Computed values

| Compound | Case | Theory | Remark | Result |
|---|---|---|---|---|
| 2-atom Ti cluster on TiN(111) capped by 1 ML O occupying the N sites of the following layer | lowest-energy flat-lying configuration | r2SCAN+rVV10 | an idealized termination | shortest Ti-Ti distance within the cluster 2.94 Å; shortest distance to a surface O atom 1.89 Å; net Bader charge on the cluster 2.77 e; net Hirshfeld spin moment on the cluster 2.6 μB; adhesion energy against the free cluster frozen in this shape (positive if bound) 8.35 eV |
| Ti_6 on clean Ta-terminated θ-TaN(0001) | lowest-energy flat-lying configuration | DFT (PBEsol) | - | shortest Ti-Ti distance within the cluster 2.40 Å; shortest distance to a surface Ta atom 2.59 Å; net Hirshfeld spin moment on the cluster 0.0 μB; adhesion energy against the free cluster frozen in this shape (positive if bound) 20.51 eV |